First-principles data

4H-SiC, doped with 10^18 cm⁻³ Al, grown at 2200 °C with anion share 1 | VASP (PBEsol) | log10 of the free hole concentration p in cm⁻³ 17.45 | E_A − E_V 0.160 eV | log10 of the solubility limit in cm⁻³ 20.70 | supersaturation in energy terms -1.83 eV
HfZrBr₄Cl₄ (#13) | HSE06 | calculated lowest direct bandgap 3.89 eV